{"formula": "surface product of (t-BuN)2Mo(NMe2)2 + O-H* → O-Mo(N-t-Bu)2(NMe2)* + NHMe2 on a-Al2O3 with 7.2 OH sites per square nanometer", "case": "reaction Mo(NtBu)2(NMe2)* + H2 → MoH(NtBu)2* + HNMe2, 10 Pa gas pressure, 2.22 nm² cell", "xc": "transition-state theory on HSE06-D3(BJ)//r2SCAN+rVV10", "remark": "not checked against measurements; one patch of a glass that a learned potential made; the precursor's own reaction is doubtful; the slab has a lower form", "log10 of the net rate per site in s⁻¹, ignoring competing reactions (150 °C)": -15.0, "log10 of the net rate per site in s⁻¹, ignoring competing reactions (250 °C)": -11.6, "log10 of the net rate per site in s⁻¹, ignoring competing reactions (350 °C)": -9.4, "log10 of the net rate per site in s⁻¹, ignoring competing reactions (450 °C)": -7.7}
{"formula": "bare Si(100), with buckled dimers (p(2×2))", "case": "one impact of a neutral 50 eV Ar atom, incident along the normal, on a line that passes 1.79 Å from Si at the top and 0.84 Å from Si 1.4 Å below the top, slab at 0 K", "xc": "r2SCAN molecular dynamics", "remark": "one trajectory, not a mean", "greatest depth of the Ar (below the host's highest atom, negative above it) [Å]": 2.78, "closest approach of the projectile to any Si atom [Å]": 1.51, "greatest recoil energy of any of the slab's Si atoms [eV]": 12.03}
{"formula": "the reaction Ru(C6H6)(tmm)* → Ru(cyclo[CCHCHCHCHCH])(tmm)* + H* on Ru(0001)", "case": "tmm: trimethylenemethane", "xc": "RPBE//rev-vdW-DF2", "remark": "this method puts whole depositions too far uphill", "reaction energy (each species adsorbed separately) [eV]": -1.95}
{"formula": "monoclinic zirconium oxide", "case": "interstitial carbon atom, charge +3, spin 1/2, about C1 symmetry, nucleus: O with 1 C at 1.35 Å and 3 Zr at 2.21 to 2.35 Å, 1.35 Å from the atom with the most spin", "xc": "HSE06 hybrid DFT", "remark": "this charge is never the stable one", "net p spin on the atom (in its PAW sphere) [electrons]": 0.071}
{"formula": "IGZO", "sg": "R3m, no. 160", "case": "lanthanum incorporated on the gallium sublattice, using elemental reference phases for the atomic chemical potentials", "xc": "r2SCAN with HSE06 band edges", "remark": "not converged with the cell's size; not checked against measurements", "formation energy with Fermi level in mid gap [eV]": -1.83, "most stable charge with Fermi level in mid gap [e]": 0.00}
{"formula": "bare Pnma-NiSi(010) (shortest cell edge along b)", "case": "Pt atom (bonded to 4 C, and to Si of the surface) of intact adsorbed Pt(MeCp)Me3, adsorbate coverage of 0.89 per nm²", "xc": "r2SCAN ΔSCF on r2SCAN+rVV10 geometries", "remark": "its lab check passed, but had no case like this; the thin slab distorts; the surface is metastable, as it has a lower form; partly dissociated, with a bond stretched by over 18%; its calibration, in a metal, may not carry over; at best metastable, as a reacted form is lower; less sure for a transition metal in a compound", "core-level Pt 4f7/2 binding energy (from the Fermi level, calibrated to one measured line) [eV]": 73.07}
{"formula": "gas-phase dissociation NEtMe⁺ (rearranged) → CH3CH2NCH2⁺ + H", "case": "parent molecule: ethylmethylaminyl radical", "xc": "ωB97M-V//ωB97X-D3(BJ)", "remark": "not checked against measurements", "dissociation energy at 0 K [eV]": 5.12}
{"formula": "bare Mo(110) surface", "case": "reaction aniline → NHPh* + H* (by N-H scission), A = 1.12 nm² per cell", "xc": "rev-vdW-DF2//r2SCAN+rVV10", "remark": "r2SCAN+rVV10 missed its lab check on barriers", "activation barrier (from the adsorbed state) [eV]": 0.90, "transition-state energy (relative to the separated reactants) [eV]": -2.26}
{"formula": "hydroxylated α-cristobalite SiO2(101) with 4.9 single silanols per nm²", "case": "reaction O-HfBr3* + H2S → O-HfBr2(SH)* + HBr (co-reactant's ligand exchange; following O-H* + HfBr4 → O-HfBr3* + HBr; the grafted Hf is bonded to one O and one OH of the surface), A = 1.63 nm² per surface cell", "xc": "HSE06-D3(BJ)//r2SCAN+rVV10", "remark": "r2SCAN+rVV10 missed its lab check on barriers", "activation barrier (from the adsorbed state) [eV]": 0.99, "transition-state energy (relative to the separated reactants) [eV]": 0.47, "reverse barrier (from the adsorbed products) [eV]": 0.19, "overall barrier (largest rise from any state to a later one, desorption included) [eV]": 1.19}
{"formula": "ZrO2:La (6.25 cat%) in the monoclinic P21/c phase with compensating V_O on 1.56% of sites", "case": "in-plane cell vectors of the polar phase's (001) plane scaled by -3% biaxial strain, own orientation of lowest energy, one special quasi-random Zr30La2O63 cell", "xc": "r2SCAN+rVV10", "volume per cation site [Å³]": 34.06, "mean in-plane stress (positive if tensile) [GPa]": -12.7}
{"formula": "SiHF_ads → SiH_ads + F_ads step on the Ru/Si-terminated surface of CsCl-type RuSi(110)", "xc": "optB88-vdW//rev-vdW-DF2", "remark": "the same calculation in rev-vdW-DF2 missed its lab check; the saddle has no imaginary mode on a rigid slab; the top lies below the separated reactants or products", "activation barrier from the adsorbed reactant [eV]": 0.66}
{"formula": "single Ir atom on freestanding h-BN monolayer with a 21.8° tilt grain boundary of pentagon-heptagon (5-7) pairs containing B-B bonds", "case": "as adsorbed, incident from above", "xc": "r2SCAN+rVV10", "Bader charge of Ir [e]": -0.73, "Hirshfeld moment of Ir [μB]": 0.94, "net spin moment [μB]": 1, "shortest Ir-B distance [Å]": 1.97}
{"formula": "ordered Sc0.125Al0.875N", "sg": "Cm, no. 8", "case": "interstitial arsenic atom, alloy with ordered site occupancies, growth conditions best suited to forming the defect, μ_As − μ_As(elemental) = 0 eV", "xc": "r2SCAN with HSE06 band edges", "remark": "a lower state may be missing; an unsure finite-size correction; not checked against measurements", "formation energy with Fermi level at valence band top (charge +5) [eV]": -1.90, "formation energy with Fermi level at valence band top (charge +4) [eV]": -0.01, "formation energy with Fermi level at valence band top (charge +3) [eV]": 0.83}
{"formula": "polar orthorhombic (Pca21) Hf0.5Zr0.5O2 with Ti on 6.25% of the cation sites", "case": "(111) film at 0% biaxial strain, one quasi-random Hf15Zr15Ti2O64 cell, single domain, axis 1 the long one and 3 along the polarization as counted from fluorite", "xc": "DFT-LDA", "remark": "not checked against measurements", "elastic constant C44 [GPa]": 89, "elastic constant C55 [GPa]": 93, "elastic constant C66 [GPa]": 135}
{"formula": "amorphous In-Ga-O with In:Ga = 1:5", "case": "H atom (of a hydroxyl; nearest O at 0.979 and 1.86 Å; its O has Ga at 2.00 Å (which has 4 O), In at 2.05 Å (6 O)) at interstitial H (charge -1; as a hydroxyl; nearest metals Ga at 2.5 Å, In at 2.6 Å, Ga at 2.7 Å, Ga at 3.0 Å and Ga at 3.1 Å)", "xc": "LAK on r2SCAN geometries", "remark": "such values missed their lab check, which had only other elements; a learned potential made the glass; metals trap two of the electrons, and in HSE06 such forms are almost never as stable as charge +1", "quadrupole coupling C_Q of ²H [MHz]": 0.247, "field-gradient asymmetry η": 0.06}
{"formula": "GaEt3 adsorbed on hydroxylated rutile SnO2(110), with 4.7 terminal OH and 4.7 bridging OH per nm²", "case": "coverage 0.78 × 10¹⁴ cm⁻², molecular state", "xc": "r2SCAN+rVV10", "remark": "not checked against measurements; the gap nearly closes, so it's sensitive to the cell and method; depends on the slab's thickness; at best metastable, as a reacted form is lower in r2SCAN+rVV10", "adsorption energy (negative if bound) [eV]": -1.04}
{"formula": "gaseous Ir(hfac)(CO)", "case": "name: carbonyl(hexafluoroacetylacetonato)iridium", "xc": "binary-encounter-Bethe (BEB) theory on Hartree-Fock orbitals with an ωB97M-V threshold", "remark": "not checked against measurements; Hartree-Fock's electronic state may differ from DFT's", "total electron-impact ionization cross section at 10 eV [Å²]": 0.248, "total electron-impact ionization cross section at 12 eV [Å²]": 0.900, "total electron-impact ionization cross section at 15 eV [Å²]": 2.25, "total electron-impact ionization cross section at 20 eV [Å²]": 4.91, "total electron-impact ionization cross section at 30 eV [Å²]": 11.5, "total electron-impact ionization cross section at 50 eV [Å²]": 18.8}
{"formula": "hafnium dioxide", "sg": "Pca21, no. 29", "case": "titanium incorporated on the hafnium sublattice, spin state with total moment 0 μB for defect charge 0 and 1 μB for defect charge -1", "xc": "HISS", "remark": "such values missed their lab check", "vertical emission energy if radiative (electron capture at charge 0) [eV]": 1.82, "vertical photoionization energy (electron release from charge -1) [eV]": 4.23, "vertical emission energy if radiative (hole capture at charge -1) [eV]": 2.74, "vertical photoionization energy (hole release from charge 0) [eV]": 5.15}
{"formula": "initially bare Si0.5Ge0.5(100), with buckled dimers (p(2×2)), after adsorbing 9.8 Br per nm²", "case": "1.23 nm² cell", "xc": "r2SCAN+rVV10", "remark": "a rebuilt layer, which a real surface needn't reach; one random arrangement of the alloy", "mean Bader charge before the modification (surface Si bonded to 1 Br of the added atoms) [e]": 0.15, "mean Bader charge after the modification (surface Si bonded to 1 Br of the added atoms) [e]": 0.73, "mean length of the intact back bonds to Ge, Si before the modification (surface Si bonded to 1 Br of the added atoms) [Å]": 2.405, "mean length of the intact back bonds to Ge, Si after the modification (surface Si bonded to 1 Br of the added atoms) [Å]": 2.383}
{"formula": "OCHNCH(O)CO_ads on copper (111)", "xc": "r2SCAN+rVV10//rev-vdW-DF2", "remark": "the same calculation in rev-vdW-DF2 missed its lab check; some starts fell apart, so it may be short-lived", "formation energy (against H2O(g), CH4(g), NH3(g) and H2(g)) [eV]": 6.40}
{"formula": "gas-phase reaction TaF4(OEt) → TaF3(OEt) + F", "xc": "PBE0-D3(BJ)", "bond dissociation enthalpy at 298 K [kJ/mol]": 569.7, "reaction entropy at 298 K and 1 bar [J/(mol K)]": 138}
{"formula": "gas-phase reaction Ni(CH2CHCH2)2 → Ni + CH2CHCH2CH2CHCH2", "xc": "ωB97M-V//PBE0-D3(BJ)", "remark": "this method missed its lab check on main-group barriers; the saddle lies below the separated products; the products need a change of spin", "activation enthalpy at 298 K (one step) [kJ/mol]": 138.0}
{"formula": "butanal adsorbed on β-Si3N4(0001) with 6.0 NH2 and 6.0 NH per nm²", "case": "coverage 0.67 per nm², reacted: C4H10NO (with NH2 from the surface, on Si)", "xc": "rev-vdW-DF2//r2SCAN+rVV10", "remark": "not checked against measurements; other products may be lower", "reactive adsorption energy from the gas (negative if exothermic) [eV]": -0.95}
{"formula": "NH2OH binding to [Co(NH2OH)(H2O)5]²⁺ in water (giving [Co(NH2OH)2(H2O)4]²⁺ + H2O)", "case": "ligand, in any protonation state: hydroxylamine", "xc": "PBE0-D3(BJ)/SMD//B3LYP-D4 with no outer waters", "remark": "the same calculation in ωB97M-V/SMD missed its lab check; the method's mean absolute error on like measurements is 8.8 log units", "log10 of the binding constant at 25 °C": 4.2}